Simulation summary

[PBE0-D3(BJ)/SMD//B3LYP-D4] cleavage of the Zn–O bond of the Zn(OH)(H2O)2–OZn(OH)(H2O)2 cluster by NH3 in aqueous solution (model of In, Ga, Zn or Sn oxide, e.g. IGZO or ITO), 3 further explicit waters, etchant at 1 mol/L, a path on which the metal first binds the new group (remark: this method missed its lab check; includes the metal's uptake of water; the metal may hold too few waters; forms with a further bridge, which can be much lower, were left out): Gibbs energy of the reactant complex relative to the separated reactants (25 °C) = -11.7 kJ/mol, Gibbs energy of the first transition state relative to the separated reactants (Zn-N forms, 25 °C) = 15.0 kJ/mol, Gibbs energy of the intermediate relative to the separated reactants (with the bond whole and a new group other than water on the metal, 25 °C) = -40.9 kJ/mol, Gibbs energy of the second transition state relative to the separated reactants (Zn-O breaks, 25 °C) = -2.1 kJ/mol, Gibbs energy of the product complex relative to the separated reactants (25 °C) = -30.1 kJ/mol
[ωB97M-V/C-PCM//B3LYP-D4] aqueous cleavage of the Si-F bond of Si(OH)3-F by water (helped by NH4⁺), 3 further explicit waters, etchant at 1 mol/L, associative path (remark: this method missed its lab check): Gibbs energy of the reactant complex relative to the separated reactants (25 °C) = 16.5 kJ/mol, Gibbs energy of the first transition state relative to the separated reactants (Si-O forms, 25 °C) = 45.6 kJ/mol, Gibbs energy of the first intermediate relative to the separated reactants (adduct, 25 °C) = 41.5 kJ/mol, Gibbs energy of the second intermediate relative to the separated reactants (adduct, 25 °C) = 55.3 kJ/mol, Gibbs energy of the third transition state relative to the separated reactants (Si-F breaks and 2 H transfers, 25 °C) = 84.7 kJ/mol, Gibbs energy of the product complex relative to the separated reactants (25 °C) = 42.8 kJ/mol
[r2SCAN-D4/SMD//B3LYP-D4] the aqueous cleavage of the Mo-O bond of MoO2(OH)-OMoO2OH (a cluster model of MoO3) by acid hydrolysis with H3O⁺, 3 further explicit waters, etchant at 1 mol/L, hydrolysis (remark: this method missed its lab check; probably too high, as the hydronium must stay beside the bond; includes the metal's uptake of water; the metal may hold too few waters; forms with a further bridge, which can be much lower, were left out): Gibbs energy of the reactant complex relative to the separated reactants (25 °C) = 15.6 kJ/mol, Gibbs energy of the product complex relative to the separated reactants (25 °C) = 41.8 kJ/mol
[LC-ωPBE-D3(BJ)/SMD//B3LYP-D4] hydrolytic Si-O cleavage of SiF3-OB(OH)2 (a cluster representing borosilicate glass) by aqueous acid (H3O⁺), 3 further explicit waters, etchant at 1 mol/L, associative path (remark: this method missed its lab check; probably too high, as the hydronium must stay beside the bond): Gibbs energy of the reactant complex relative to the separated reactants (25 °C) = 39.1 kJ/mol, Gibbs energy of the first intermediate relative to the separated reactants (adduct, 25 °C) = 42.1 kJ/mol, Gibbs energy of the second transition state relative to the separated reactants (Si-O forms, 25 °C) = 68.9 kJ/mol, Gibbs energy of the second intermediate relative to the separated reactants (adduct, 25 °C) = 52.1 kJ/mol, Gibbs energy of the third intermediate relative to the separated reactants (adduct, 25 °C) = 50.6 kJ/mol, Gibbs energy of the fourth transition state relative to the separated reactants (Si-O breaks and H transfer, 25 °C) = 63.8 kJ/mol
[PBE0-D3(BJ)/SMD//B3LYP-D4] aqueous cleavage of the Si-O bond of Si((CH2)3NH2)(OH)2-OSiH3 (a cluster model of a low-k film or a silane's monolayer) by OH⁻, 3 further explicit waters, etchant at 1 mol/L, associative path (remark: this method missed its lab check): Gibbs energy of the reactant complex relative to the separated reactants (25 °C) = -5.8 kJ/mol, Gibbs energy of the first transition state relative to the separated reactants (Si-O forms, 25 °C) = 63.7 kJ/mol, Gibbs energy of the intermediate relative to the separated reactants (adduct, 25 °C) = 43.8 kJ/mol, Gibbs energy of the second transition state relative to the separated reactants (Si-O breaks, 25 °C) = 61.2 kJ/mol, Gibbs energy of the product complex relative to the separated reactants (25 °C) = -3.3 kJ/mol
[LC-ωPBE-D3(BJ)/SMD//B3LYP-D4] the aqueous cleavage of the Si-O bond of Si(OH)2F-OSiH3 (a cluster model of SiO2) by water (helped by F⁻), 3 further explicit waters, etchant at 1 mol/L, associative path (remark: this method missed its lab check): Gibbs energy of the reactant complex relative to the separated reactants (25 °C) = 2.6 kJ/mol, Gibbs energy of the first transition state relative to the separated reactants (Si-O forms, 25 °C) = 36.5 kJ/mol, Gibbs energy of the first intermediate relative to the separated reactants (adduct, 25 °C) = 33.3 kJ/mol, Gibbs energy of the second intermediate relative to the separated reactants (adduct, 25 °C) = 37.7 kJ/mol, Gibbs energy of the third transition state relative to the separated reactants (Si-O breaks and H transfer, 25 °C) = 41.7 kJ/mol, Gibbs energy of the product complex relative to the separated reactants (25 °C) = 18.3 kJ/mol
[ωB97M-V/C-PCM//B3LYP-D4] aqueous reaction in which HF breaks the Ge-Ge bond of the Ge model cluster GeH(GeH3)(OH)-GeH3, 3 further explicit waters, etchant at 1 mol/L, direct path with no adduct (remark: this method missed its lab check): Gibbs energy of the reactant complex relative to the separated reactants (25 °C) = 25.1 kJ/mol, Gibbs energy of the transition state relative to the separated reactants (Ge-F forms, Ge-Ge breaks and 2 H transfers, 25 °C) = 145.4 kJ/mol, Gibbs energy of the product complex relative to the separated reactants (25 °C) = 8.4 kJ/mol
[r2SCAN-D4/SMD//B3LYP-D4] aqueous B(OH)2-OSi(OH)3 + H2O reaction with NH3 assistance (B-O cleavage, borosilicate glass cluster model), 3 further explicit waters, etchant at 1 mol/L, associative path (remark: this method missed its lab check): Gibbs energy of the reactant complex relative to the separated reactants (25 °C) = -1.7 kJ/mol, Gibbs energy of the first transition state relative to the separated reactants (B-O forms and H transfer, 25 °C) = 32.2 kJ/mol, Gibbs energy of the intermediate relative to the separated reactants (adduct, 25 °C) = -4.2 kJ/mol, Gibbs energy of the second transition state relative to the separated reactants (B-O breaks, 25 °C) = 29.0 kJ/mol, Gibbs energy of the product complex relative to the separated reactants (25 °C) = 1.1 kJ/mol